Calculated properties

an unsupported 4-cation-layer Hf$_{0.5}$Zr$_{0.5}$O$_{2}$ (100) slab cleaved from the antipolar Pbca phase (clean slab, Hf and Zr on alternating planes, indexed to a 10.0 × 5.2 × 5.1 Å bulk cell) was studied in r²SCAN on r²SCAN+rVV10 geometries (remark: not checked against measurements; it may have no barrier to the lower form; only metastable), where its surface energy σ (mean of both faces) equals 1.98 J m-2, its ΔE vs. bulk monoclinic (P21/c) equals 859.8 meV per cation and its magnitude of the vacuum potential step across the slab equals 0.00 eV.
Within PBE0-D4//rev-vdW-DF2, solid Hf(C8H16NO)4 (C8H16NO has SMILES CC(C)N=C([O-])C(C)(C)C) (molecular crystal, space group Cc, 2 formula units per primitive cell, hypothetical packing copied from the Zr analogue) (remark: the same calculation in rev-vdW-DF2 missed its lab check on differences between like compounds; melting and decomposition are ignored; this method overstates metal-organics' vapor pressures, on average over tenfold) is found to have a log₁₀[p$_{vap}$(25 °C)/Pa] of -3.6, a log₁₀[p$_{vap}$(200 °C)/Pa] of 4.4, a log₁₀[p$_{vap}$(250 °C)/Pa] of 5.6, a log₁₀[p$_{vap}$(300 °C)/Pa] of 6.7 and a sublimation point at 1 Torr of 406 K.
Within r²SCAN+rVV10, vacancy-compensated La-doped Hf$_{0.25}$Zr$_{0.75}$O$_{2}$ (monoclinic, P21/c) with 12.5% La on cation sites and 3.12% vacancies on O sites (cell and ions relaxed to zero stress, single Zr$_{21}$Hf$_{7}$La$_{4}$O$_{62}$ SQS cell) is found to have a Bader charge of La (average) of 2.15 e, a Bader charge of Zr (average) of 2.67 e, a Bader charge of Hf (average) of 2.71 e and a Bader charge of O (average) of -1.35 e.
1H-WS$_{2}$ monolayer, free-standing, with two side-by-side S vacancies in the upper S plane and one Nb atom (adsorbed from above, 79-atom sheet supercell) was studied in HSE06+rVV10 on r²SCAN+rVV10 geometries, where its E$_{HOMO}$ vs. vacuum level on the side with the atom equals -5.14 eV and its lowest unoccupied molecular orbital (LUMO) energy with respect to the vacuum on the atom's side of the sheet equals -4.23 eV.
the aqueous cleavage of the Si-O bond of Si(OH)F2-OH by HO2⁻ (keeping its O-O bond) (explicit solvation by 3 further H2O, 1 mol dm⁻³ etchant, by an associative mechanism) was studied in ωB97M-V/C-PCM//B3LYP-D4 (remark: this method missed its lab check), where its free energy of the pre-reaction complex with respect to the isolated reactants at 25 °C equals -42.1 kJ mol⁻¹, its ΔG$_{TS1}$ relative to the sum of the isolated reactants (Si–O bond making, T = 25 °C) equals 1.2 kJ mol⁻¹, its free energy of the adduct intermediate relative to the isolated reactants at 25 °C equals -46.1 kJ mol⁻¹, its Gibbs free energy of TS2 (Si–O bond cleavage with H transfer) relative to the separated reactants at 25 °C equals 29.7 kJ mol⁻¹ and its ΔG(separated reactants → product complex) at 25 °C equals -19.9 kJ mol⁻¹.
Within transition-state theory with Eckart tunneling on PBE0-D3(BJ)//ωB97X-D3(BJ), the gas-phase reaction Si(CH3)2(N(CH3)2)2 + SiCl(OSiH3)3 → SiCl(CH3)2(N(CH3)2) + Si(OSiH3)3(N(CH3)2) (second reactant: a molecular model of a chloride; surface modeled: silica) (remark: not checked against measurements; part of the path wasn't followed, so the barrier may be higher) is found to have a common logarithm of the high-pressure limiting rate coefficient in cm³ molecule⁻¹ s⁻¹ at 100 °C of -31.7, a common logarithm of the high-pressure limiting rate coefficient in cm³ molecule⁻¹ s⁻¹ at 200 °C of -28.7, a common logarithm of the high-pressure limiting rate coefficient in cm³ molecule⁻¹ s⁻¹ at 300 °C of -26.8 and a common logarithm of the high-pressure limiting rate coefficient in cm³ molecule⁻¹ s⁻¹ at 400 °C of -25.3.
the attack of aqueous OH⁻, accompanied by N(CH$_{3}$)$_{4}$⁺, that breaks the Ge–Ge bond of the Ge cluster model GeH(OH)$_{2}$-GeH$_{3}$ (explicit solvation by 3 extra waters, 1 molar etchant in preassociated form, associative channel) was studied in ωB97M-V/SMD//B3LYP-D4 (remark: this method missed its lab check), where its product complex (PC) electronic energy relative to infinitely separated reactants equals -61.7 kJ mol⁻¹.
the reaction Si3H8* → SiH3SiH2SiH2* + H* on Si-terminated tetragonal MoSi2(112) precovered with 6.5 Br per nm² (1.24 nm² cell) was studied in optB88-vdW//rev-vdW-DF2 (remark: the same calculation in rev-vdW-DF2 missed its lab check on clean surfaces' barriers; the surface itself rearranges; the layer has a lower arrangement that the search missed; the layer rearranges into a higher form than its reference, and a lower one may exist), where its intrinsic activation energy of the surface step, from the adsorbed reactant equals 1.17 eV.
An O atom (neighbours Zn at 2.09 Å (which has 4 O), In at 2.11 Å (5 O), In at 2.16 Å (5 O), In at 2.21 Å (6 O)) in amorphous In-Zn oxide (In:Zn = 5:1) (defect-free, quenched sample 6) was studied in r2SCAN meta-GGA (remark: not checked against measurements; a learned potential made the glass), where its initial-state O 1s core-level binding energy shift relative to the O average in the defect-free film equals 0.56 eV.
An ordered monolayer of the phosphonic acid C7H9O3P (R-PO(OH)2 → RPO3H* + ½ H2, R = benzyl) on bare W(110) (4.72 molecules per nm², 2 per cell) was studied in rev-vdW-DF2, where its average number of bonds to the surface equals 2.5 per molecule and its mean bond length between adsorbate O and surface W equals 2.22 Å.
Within r²SCAN+rVV10, the reaction O-Hf(OiPr)3* → O-Hf(OH)(OiPr)2* + MeCH=CH2 (alkene elimination; following O-H* + Hf(OiPr)4 → O-Hf(OiPr)3* + iPrOH; the grafted Hf is bonded to one O and one OH of the surface) on (101) surface of α-cristobalite SiO$_{2}$ with 4.9 Q³ silanols per nm² (simulation cell of area 1.63 nm²) (remark: not checked against measurements) is found to have an energy barrier of 1.62 eV and a backward activation energy from the adsorbed product complex of 1.03 eV.
Nb replacing As (Nb$_{\mathrm{As}}$) in monoclinic arsenic(III) selenide (site 4e (3 × Se, mean bond length 2.43 Å)) was studied in DD-RSH-CAM (remark: a further charge may be stable), where its highest stable defect charge state equals 2 e and its lowest value of q among the stable charge states equals -2 e.
Within a mean-field microkinetic model on rev-vdW-DF2 (worse than guessing on published processes), CuCp(P(CH$_{3}$)$_{3}$)/CH$_{3}$CH$_{2}$OH thermal ALD of Cu on Cu(111) (doses: 10 Pa for 2 s then 100 Pa for 10 s, with 5 s purges) (remark: this model missed its lab check; the precursor already loosens a ligand as it lands; the model has no sink for the precursor's carbon, so any that stays limits growth; no growth of Cu, with solid C favoured; that may be false, as this functional puts deposition too far uphill; not yet steady) is found to have a net number of Cu atoms deposited per unit area per cycle at 400 °C of 0.035 atoms/nm².
Within HSE06 hybrid DFT, Al on Si's site in ZrSiO4 (I41/amd) (charge +1, spin 1, about C2 symmetry, nucleus: Al with 4 O at 1.68 to 1.79 Å, part of the defect, 1.79 Å from the atom with the most spin) (remark: a lower, rearranged state exists; the isotropic part lacks core polarization) is found to have an isotropic ²⁷Al HFCC of -22.5 MHz and a ²⁷Al dipolar hyperfine coupling b (A$_{∥}$ = a$_{iso}$ + 2b) of 0.81 MHz.
An F atom (in F3S, which has no bond to the surface; bonded to S; F-S 1.53 Å) of reacted SF6 (split into F3S (with no bond to the surface), 2 × F (on In) and F (on P)) on bare, unpassivated (110) InP (adsorbed at a surface density of 0.68 × 10¹⁴ per cm²) was studied in r²SCAN ΔSCF on r²SCAN+rVV10 geometries (remark: not checked against measurements; other products may be lower), where its F 1s CLS in the initial-state approximation, relative to F bonded to S in isolated SF$_{6}$ molecules equals 0.84 eV.
Within HSE06 hybrid DFT, H interstitial near the Ge(001) interface with GeO$_{2}$ (host a-GeO$_{2}$, depth from interface 1: 5.0 Å, bonded neighbors: 1 O at q = +1, 1 O at q = -1) (remark: one site in one model; a metastable level; the H stays a proton, with its electrons on the stack's own atoms; not converged with the cell's size; its depth differs with its charge; this method missed its lab check) is found to have an ε(+1/0) − E$_{VBM}$, Ge of 0.42 eV, a (+1/0) charge transition level below the CBM of Ge of 0.25 eV, a trap energy E$_{T}$ − E$_{V}$ for the +1/0 transition, with respect to the a-GeO$_{2}$ valence band of 3.82 eV and a (+1/0) charge transition level below the CBM of amorphous GeO$_{2}$ of 1.36 eV.
Within HSE06 hybrid DFT, V_O+H near the SiO$_{2}$/Si$_{0.75}$Ge$_{0.25}$(001) interface, with the Si$_{0.75}$Ge$_{0.25}$ strained to Si (1.8 Å deep in a-SiO$_{2}$, measured from interface 1) (remark: one site in one model; its depth differs with its charge; not checked against measurements) is found to have a binding energy E$_{b}$ referenced to an isolated H atom, positive for a bound state, with the defect charge unchanged at 0 of 1.59 eV, a binding energy relative to an isolated H atom with the Fermi level at midgap of Si$_{0.75}$Ge$_{0.25}$ (positive = bound) of 1.59 eV and an E$_{bind}$(H) (isolated-atom reference, exothermic positive, E$_{F}$ = E$_{CBM}$ of Si$_{0.75}$Ge$_{0.25}$) of 1.73 eV.
Zn at the Σ7 (321)[-111] symmetric tilt grain boundary in bcc Mo (substituting for Mo, 1.08 solute atoms per nm²) was studied in r2SCAN meta-GGA, where its shortest Zn–Mo interatomic distance equals 2.54 Å, its Q$_{Bader}$ of solute Zn equals -0.36 e and its additional expansion perpendicular to the boundary plane vs. the clean boundary equals -0.04 Å.
Within rev-vdW-DF2, the reaction 5 ScCp3(g) + 3 SiCl4(g) + 27/2 H2(g) → Sc5Si3(s) + 15 CpH(g) + 12 HCl(g) (remark: this method missed its lab check, putting depositions too far uphill) is found to have a reaction energy (electronic) of 19.02 eV, a thermodynamic driving force as ΔG of reaction at 200 °C, each gas at 1 bar of 13.72 eV, a thermodynamic driving force as ΔG of reaction at 300 °C, each gas at 1 bar of 12.47 eV and a thermodynamic driving force as ΔG of reaction at 400 °C, each gas at 1 bar of 11.31 eV.
Within r2SCAN meta-GGA, an O atom (bonded to 3 Ga; 2.92 Å from the defect) at interstitial H (charge +1; as a hydroxyl; nearest metals Ga at 2.6 Å, Ga at 2.6 Å, Ga at 2.7 Å, Ga at 3.1 Å and In at 3.3 Å) in amorphous In-Ga oxide (In:Ga = 1:2) (remark: such values missed their lab check; a learned potential made the glass; includes a lasting rearrangement of the glass) is found to have a nuclear quadrupole coupling constant C_Q of ¹⁷O of 5.26 MHz and a quadrupolar asymmetry parameter η$_{Q}$ of 0.57.
Within r2SCAN meta-GGA, Sn_B-doped cubic BN (F-43m) at 6.25% B-site occupancy (5.3×10^21 cm^-3) (neutral dopants in a periodic supercell, undoped r2SCAN lattice parameters) (remark: not checked against measurements) is found to have a mean lattice strain Δa/a on cell relaxation of 2.996 %, a dopant lattice expansion coefficient β = (Δa/a)/N of 5.64 Å3 and a calculated lattice-strain component of ΔE$_{g}$ upon doping of -0.118 eV.
Within HSE06 hybrid DFT, Zr replacing Ga (Zr$_{\mathrm{Ga}}$) in zinc-blende gallium(III) arsenide (energetically preferred configuration in each charge state) is found to have a triply degenerate eigenvalue of the elastic dipole tensor (q = +1, E$_{F}$ = E$_{v}$, > 0 for dilatation of the crystal) of 6.5 eV.
Within r²SCAN+rVV10, wurtzite GaN with In on 8.33% of the cation sites ((0001) film at +2% biaxial strain, one quasi-random Ga44In4N48 cell, uniform polarization reversal through the layered hexagonal structure) (remark: this method missed its lab check; real films switch at far lower fields) is found to have an intrinsic coercive field for forward switching, from the steepest slope of the energy path of 37.5 MV/cm and an intrinsic coercive field from max. dE/dP along the path, backward switching of 37.5 MV/cm.
Within PBEsol at r²SCAN's lattice, the P-P pair (P$_{\mathrm{N}}$–P$_{\mathrm{N}}$) in wurtzite gallium(III) nitride (charge +2, Cs symmetry, local vibrational mode: the highest of 4, mainly a stretch of Ga-P, in a phonon gap) (remark: its lab check passed, but had no case like this) is found to have a harmonic frequency of 467 cm^-1.